Al2AsP (R-3m) by MACE-MPA-0 (machine-learned potential) -> incompressibility 93 GPa
VWS4 (P-6m2), fixed WMoS4 cell by HSE06 hybrid DFT -> total magnetic moment per atom 0.17 Bohr magnetons per atom
GeSc2TeS3 (Imm2), +2.4% (001) biaxial strain by DFT-LDA -> volume per atom 22.0 Å³/atom
GaAlIn6S8 (Amm2) by r2SCAN meta-GGA -> effective mass of electrons 0.41 mₑ
SiC (P-6m2) by rev-vdW-DF2 -> lowest zone-centre optic mode frequency (negative when imaginary) 65.50 cm⁻¹
W2GeSi3 (Amm2) by PW91 (remark: doubtful) -> N(E) within ~0.2 eV of EF 0.127 states/eV per atom
Al3LuO6 (R3), +2.25% (11-20) biaxial strain by PBE+D3 -> directional harmonic mean hole mass ⟨1/mh*⟩⁻¹ 2.374 mₑ
Nb2Hf2ZrN5 (Imm2) by PET-OMat-S (machine-learned potential) (remark: without LO-TO splitting) -> highest Γ-point phonon frequency 531 cm⁻¹